Simulation summary

formula, symmetry, system, method, remark, result
aluminium nitride (AlN), -, Li_Al, HSE, -, "d_NN(Li–N) at q = +1 1.89 Å; Li displacement from the ideal lattice site, charge state +1 0.13 Å"
"elementary step CH3OH* ⟶ CH2OH* + H* on a Ru(0001) surface precovered with trimethylenemethane, C(CH2)3, at 2.9 nm⁻²", -, "1.02 nm² cell, tmm: trimethylenemethane", harmonic transition-state theory on optB88-vdW//rev-vdW-DF2, the same calculation in rev-vdW-DF2 missed its lab check on clean surfaces' barriers, "log10 k_fwd (s⁻¹) at 200 °C 1.6; log10 k_fwd (s⁻¹) at 300 °C 3.1; log10 k_fwd (s⁻¹) at 400 °C 4.2; common logarithm of the rate constant of the back reaction in s⁻¹ per site, at 300 °C and unit coverages 8.1; common logarithm of the reaction probability per surface collision from the gas phase at 300 °C, layer blocking not included -9.1"
Zr(CH3)Cp adsorbed on Al-terminated D023-ZrAl3(110), -, -, optB88-vdW//rev-vdW-DF2, the same calculation in rev-vdW-DF2 missed its lab check, "formation energy (reference species: Zr(s), CH4(g), H2(g)) 3.77 eV"
MoO(OH)Br2* → MoO2Br2* + H* on the Mo/Si-terminated (110) surface of tetragonal MoSi2, -, -, harmonic transition-state theory on RPBE//rev-vdW-DF2, -, "log10 k_fwd (s⁻¹) at 200 °C 6.0; log10 k_fwd (s⁻¹) at 300 °C 7.2; log10 k_fwd (s⁻¹) at 400 °C 8.1; common logarithm of the rate constant of the back reaction in s⁻¹ per site, at 300 °C and unit coverages 6.6"
N on Si's site near the interface of SiO2 on the polar faces of 4H-SiC, -, "0.6 Å into the 4H-SiC from interface 2, the C face, (000-1), of 4H-SiC against SiO2, at a site bonded to 4 C", HSE, one site in one model; one charge is only metastable; includes a wider rearrangement of the stack; its depth differs with its charge; this method missed its lab check, Fermi level above the amorphous SiO2 VBM at which charge states +2 and +1 have equal formation energy 1.61 eV; (+2/+1) charge transition level below the CBM of amorphous SiO2 5.86 eV
Co(tmeda)Cl2 adsorbed on Si-terminated CoSi2(111) precovered with 8.1 H per nm², -, "1.49 nm² cell, tmeda: tetramethylethylenediamine", rev-vdW-DF2, an adsorbed state may be short-lived; it may split as it lands; the layer has a lower arrangement that the search missed, internal Co-N bond length of the adsorbate 2.13 Å; longest Co–Cl bond in the adsorbed species 2.47 Å
S/Mo(110) at a coverage of 3.6 atoms/nm², -, "recoil ejection of Mo from the surface, Mo launched straight out along the surface normal, 10×Mo-Mo + 1×Mo-S bonds, 1.68 Å under the highest atom, A = 0.84 nm², T = 0 K", PBEsol on r2SCAN geometries, the same calculation in r2SCAN missed its lab check on differences between elements' cohesive energies, ΔE for removal of neutral Mo to infinity (all atoms frozen) 9.07 eV
amorphous In-Ga-O with In:Ga = 1:1, -, "In atom (neighbours O at 2.16, 2.20, 2.21, 2.21, 2.24 and 2.34 Å; nearest metal Ga at 3.05 Å; 6.21 Å from the defect) at an O vacancy holding one H (charge 0; as H on metal; the missing O was bonded to 1 In and 2 Ga; nearest metals In at 2.1 Å, Ga at 2.1 Å, Ga at 2.2 Å, Ga at 3.1 Å and In at 3.4 Å)", r²SCAN, a learned potential made the glass; this form is never the stable one in HSE06, site-projected s spin magnetisation (PAW sphere) 0.004 electrons; spin-up minus spin-down p occupancy of the atom's PAW sphere 0.002 electrons; d-orbital spin population in the atom's PAW sphere 0.001 electrons
bixbyite yttrium sesquioxide, -, "N_O–N_O center, q = +2, S = 1, approximate C2 symmetry", HSE, -, spin population summed over all N atoms 1.72 electrons; spin population summed over all O atoms 0.10 electrons; spin population summed over all Y atoms 0.19 electrons
SiBr2Cl adsorbed on Si-terminated HfSi(210) (axes b < c < a), -, -, RPBE//rev-vdW-DF2, "the same calculation in rev-vdW-DF2 missed its lab check; some starts fell apart, so it may be short-lived", "formation energy relative to HCl(g), SiH4(g), HBr(g) and H2(g) -3.13 eV"
cubic Sc2O3, Ia-3, "Co on Sc's site, on the 8a site with 6 O neighbours at a mean 2.12 Å", DD-RSH-CAM, a further charge may be stable; this method missed its lab check, lower limit of the stable charge states -1 e
zincblende carborundum, -, "N_i, charge state +1, 2 unpaired electrons, free-carrier scattering neglected, defect concentration 1 × 10²⁰ cm⁻³", HSE06 (partly with r2SCAN force constants) + T-matrix and Boltzmann transport, "the same calculation in r2SCAN missed its lab check on dopants that give free carriers; the defect's scattering is probably a little low; leaves out scattering by the defect's spin or reorientation; may not be converged in the phonon mesh; from a small supercell, whose images affect the defect strongly", "lattice thermal conductivity (T = 300 K, boundary mean free path Λ_b = 20 nm) 31.8 W/m-K; lattice thermal conductivity (T = 300 K, boundary mean free path Λ_b = 100 nm) 72.1 W/m-K; lattice thermal conductivity (T = 300 K, boundary mean free path Λ_b = 1000 nm) 129 W/m-K"
a Si dangling bond (backed by two Si and one Ge) with N in place of the Si near the interface of HfO2/SiO2 on Si0.5Ge0.5(001) strained to Si, -, "0.6 Å into the Si0.5Ge0.5 from interface 1, the upper (001) face of Si0.5Ge0.5 against SiO2", HSE, one site in one model; this method missed its lab check, "one third of the trace of the 73Ge hyperfine tensor A, atom with the most spin, charge state -1 -258.3 MHz"
Cu, Fm-3m, "randomly placed Zn atoms on Cu sites, 12.0 per 100 lattice sites", GGA-PBEsol, -, N(E_F) 0.29 states/(eV atom)
"aqueous conversion of [Cr(C2H4NO2)(OH)(H2O)3]⁺ (octahedral, quartet, ligand bound by 1 amine N and 1 carboxyl O) to [Cr(C2H5NO2)(OH)2(H2O)3]⁺ (octahedral, quartet, ligand bound by 1 carboxyl O, protonated at amine N)", -, "balanced by liquid water; ligand, in any protonation state: glycinate", PBE0-D3(BJ)/SMD//B3LYP-D4 with no outer waters, not checked against measurements, standard Gibbs energy change at 25 °C 30.6 kJ/mol
"fourth transition state (TS4) of water attack, assisted by NH3, on the Si-N bond of the silicon nitride model cluster Si(NHSiH3)(NH2)2-NHSiH3 in aqueous solution", -, "3 further explicit waters, etchant at 1 mol/L, associative path; at this point: Si-N breaks", B3LYP-D4/C-PCM, -, Si–N_LG distance (LG: leaving group) 2.367 Å; imaginary frequency magnitude 119 cm-1
SiH3⁻ + Mn(CO)4 fragmentation channel in DEA to gaseous Mn(SiH3)(CO)4, -, -, ωB97M-V//ωB97X-D3(BJ), not checked against measurements; a ground state's spin is unsure, thermochemical threshold at 0 K 1.22 eV
clean β-Si3N4(10-10) surface, -, "Si atom (in Cl2Si; bonded to 2 Cl, and to 2 N of the surface) of reacted SiCl4 (split into Cl2Si (on N) and 2 × Cl (on Si)), surface concentration Γ = 0.76 nm⁻²", PBEsol ΔSCF on r2SCAN+rVV10 geometries, not checked against measurements; other products may be lower, XPS chemical shift of Si 2p3/2 vs. Si bonded to 4 Cl in SiCl4(g) -1.66 eV
germanium (Ge), -, "S_Ge, defect charge +2, concentration 1e20 cm⁻³, carrier-phonon scattering not included", r2SCAN + T-matrix and Boltzmann transport, this method missed its lab check on dopants that give free carriers, average mass-only phonon-defect scattering rate at 0.5 THz 0.0033 ns⁻¹; average mass-only phonon-defect scattering rate at 1 THz 0.056 ns⁻¹; average mass-only phonon-defect scattering rate at 1.5 THz 0.34 ns⁻¹; average mass-only phonon-defect scattering rate at 2 THz 2.2 ns⁻¹; average mass-only phonon-defect scattering rate at 3 THz 13 ns⁻¹; average mass-only phonon-defect scattering rate at 4 THz 13 ns⁻¹
(2×2) fcc-hollow O adlayer (0.25 ML) on Ir(111) with a further 15.7 F per nm² adsorbed, -, surface area of 1.02 nm² per cell, r2SCAN+rVV10, "a rebuilt layer, which a real surface needn't reach; from a provisional projection", "mean ICOHP of the intact back bonds to Ir, O before the modification (surface Ir bonded to 1 F of the added atoms) -1.50 eV; mean ICOHP of the intact back bonds to Ir, O after the modification (surface Ir bonded to 1 F of the added atoms) -1.58 eV"
(2×1)-reconstructed Si0.5Ge0.5(100) surface with each dimer atom capped by a single H, -, "band of the antisymmetric C-H stretch of CH3 bonded to N (mixed with the antisymmetric C-H stretch of CH3 bonded to C; the higher in wavenumber of 2 such; one mode per cell) at the reacting site after the step Si-H* + Hf(NEtMe)4 → Si-Hf(NEtMe)3* + HNEtMe, in-plane cell area of 1.2 nm²", rev-vdW-DF2, not checked against measurements; one random arrangement of the alloy; the product may have lower forms, out-of-plane IR intensity per cell 0.0 km/mol
SiH2Cl–H bond-breaking step SiH3Cl* → SiH2Cl* + H* on Si-terminated TaSi2(10-12) with 7.9 CH3 nm⁻² preadsorbed, -, in-plane cell area 1.53 nm², harmonic transition-state theory on r2SCAN+rVV10//rev-vdW-DF2, the same calculation in rev-vdW-DF2 missed its lab check on clean surfaces' barriers; the layer has a lower arrangement that the search missed; the surface itself rearranges; any barrier to entering the layer is left out, "common logarithm of the reaction probability per surface collision from the gas phase at 300 °C, layer blocking not included -0.8"
"hydroxylated monoclinic HfO2(-111), with 2.3 terminal OH and 2.3 bridging OH per nm²", -, "reaction O-H* + CoCp2 → O-Co(C5H5)* + CpH (first ligand exchange), 1.31 nm² cell", HSE06-D3(BJ)//r2SCAN+rVV10, r2SCAN+rVV10 missed its lab check on barriers; a higher saddle may lie on the way; a spin crossing wasn't calculated; the barrier may be largely the molecule's release from another site, activation energy from the adsorbed state 1.20 eV; saddle-point energy relative to the separated reactants 0.17 eV; backward barrier from the adsorbed products 0.32 eV; overall kinetic barrier for reaction and desorption (largest cumulative climb between any state and a later one) 1.20 eV
ferroelectric Pca2_1 Hf0.5Zr0.5O2(001) film sandwiched between W(110) electrodes under short-circuit conditions, -, "8 cation planes thick, ordered alloy, bcc W strained to fit the film, abrupt single-domain model, polarization counted from cubic fluorite, with Ti in place of the metal of the electrode's first plane at its top interface, at the top electrode", PBEsol with a finer k-mesh on r2SCAN+rVV10 geometries, "the same calculation in r2SCAN+rVV10 missed its lab check; a band edge is near the Fermi level in r2SCAN+rVV10, so carriers may spill into the film; electrons in the film probably pin an interface's barrier; includes any change in the interface's bonding", change in electron Schottky barrier height on polarization reversal (P away from minus toward the electrode) 0.70 eV